First-principles data

At the rev-vdW-DF2 level, an ordered monolayer of the thiol C4H10S (R-SH → RS* + ½ H2, R = butyl) on pristine Cu(111) (grafting density 4.55 molecules/nm², 1 per simulation cell) (remark: this kind of calculation missed its lab check; without the metal adatoms that real thiolates bind; such changes were mostly too negative) shows a coating-induced work function change of -1.19 eV.
According to ωB97M-V//ωB97X-D3(BJ), RuI(CO)$_{3}$⁻ formation from gaseous RuI(CO)$_{4}$ by electron-induced dipolar dissociation with loss of CO⁺ (remark: not checked against measurements) has a thermochemical threshold E$_{th}$(0 K) of 12.55 eV.
According to DFT-r2SCAN, an O atom (bonded to 1 In and 2 Ga; 2.45 Å from the defect) at interstitial H (charge -1; as a hydroxyl; nearest metals In at 2.6 Å, Zn at 2.6 Å, Ga at 2.7 Å, Ga at 2.8 Å and In at 3.0 Å) in InGaZnO$_{4}$ (amorphous) (remark: such values missed their lab check; a learned potential made the glass; metals trap two of the electrons, and in HSE06 such forms are almost never as stable as charge +1; includes a lasting rearrangement of the glass) has a ¹⁷O QCC (C_Q) of 5.95 MHz and a quadrupolar asymmetry parameter η$_{Q}$ of 0.66.
At the RPBE on r2SCAN geometries level, slip by 1/3[$\bar{1}$$\bar{1}$23] on the (11$\bar{2}$2) plane in Zn [#194] (remark: not checked against measurements) shows an unstable stacking fault energy γ$_{usf}$ with relaxation only normal to the slip plane of 454 mJ/m².
At the r2SCAN+rVV10 level, a substrate-free Hf$_{0.5}$Zr$_{0.5}$O$_{2}$ film 6 cation layers thick, cut parallel to the (001) plane of the tetragonal P42/nmc crystal (indices defined for lattice constants 3.6, 3.6, 5.2 Å, hafnium and zirconium occupying alternate planes, double-sided adsorption with 2 NH$_{3}$ per side in a 26 Å² cell) (remark: the same calculation in HSE06 missed its lab check; it may have no barrier to the lower form; sensitive to the arrangement of H; only metastable; the k-mesh can miss a band edge) shows an average bulk-referenced IP of the two surfaces of 4.68 eV.
According to DFT (LDA), tetragonal ZrO$_{2}$ (P42/nmc) whose cation sites are 3.12% Al and 3.12% Y and whose O sites are 1.56% vacant for charge compensation (unstressed, disorder represented by a single Zr$_{30}$AlYO$_{63}$ quasirandom cell) (remark: not checked against measurements) has a theoretical energy band gap (counting any defect levels) of 3.93 eV.
At the r2SCAN molecular dynamics level, the Ge recoil in Ge [#227] (PKA coordinated by 4 Ge, 144-atom supercell, 0 K, recoil direction [-1 -0.52 -0.09], 43° from the direction to a bonded neighbor, impact parameter 1.2 Å with the Ge atom 3.8 Å ahead, single trajectory, PKA energy 17.2 eV) shows a potential energy relative to the perfect crystal at 664.62 fs of 10.37 eV and a potential energy relative to the perfect crystal at 1002.12 fs of 8.41 eV.
According to r2SCAN + harmonic transition-state theory, an O vacancy near the interface of amorphous HfO2 on amorphous SiO2 (5.4 Å into the amorphous SiO2 from interface 1, total charge +1, reaction: Si-H-Si → Si-Si + H on a nearby anion) (remark: one path at one site in one model; only H's modes are counted; no tunnelling; not checked against measurements) has a k$_{H}$/k$_{D}$ for the forward reaction at 125 °C of 2.3, a k$_{H}$/k$_{D}$ for the forward reaction at 400 °C of 1.7, a hydrogen/deuterium rate ratio of the back reaction at 125 °C of 3.1 and a hydrogen/deuterium rate ratio of the back reaction at 400 °C of 2.0.